{"compound": "orthorhombic Hf3P2", "space_group": "Pnma", "system": "r2SCAN-relaxed structure, b < c < a", "method": "HSE06 + Boltzmann transport with a constant mean free path", "remark": "the same calculation in r2SCAN missed its lab check", "single-band carrier concentration at 295 K from the absolute value of the mean RH [×10²² cm⁻³]": 0.476, "carrier Hall mobility normalised to a mean free path of 1 nm at 295 K [cm²/Vs]": 4.61}
{"compound": "W(CH2)(a) → W(a) + CH2(a) on the (110) face of tungsten", "method": "RPBE//rev-vdW-DF2", "remark": "this method puts whole depositions too far uphill", "energy change of the surface reaction, each species adsorbed on its own [eV]": -0.43}
{"compound": "amorphous-phase InGaZnO4", "system": "Zn atom (bonded to 4 O and 1 H; to 4 O without the defect; 1.74 Å from the defect) at interstitial H (charge -1; as H on metal; nearest metals Zn at 1.6 Å, Zn at 1.7 Å, Zn at 3.0 Å, Ga at 3.1 Å and Zn at 3.2 Å)", "method": "HSE06 on r²SCAN geometries", "remark": "such values missed their lab check; a learned potential made the glass; usually not the lowest form at this charge", "nuclear quadrupole coupling constant C_Q of ⁶⁷Zn [MHz]": 33.2}
{"compound": "oxidation of the Ge–H bond in the Ge cluster model GeH(GeH3)2-H by H2O2 in aqueous solution", "system": "oxidation in a single elementary step, 1 molar etchant, 2 more waters included explicitly", "method": "LC-ωPBE-D3(BJ)/SMD//B3LYP-D4", "remark": "this method missed its lab check", "reactant-complex free energy at 25 °C, referenced to the free reactants [kJ/mol]": 24.6, "Gibbs energy of activation Δ‡G from separate reactants (T = 25 °C, making Ge–O and H–O, breaking Ge–H and O–O, transferring 3 H) [kJ/mol]": 181.8, "Gibbs free energy of the product complex relative to the separated reactants at 25 °C [kJ/mol]": -338.7}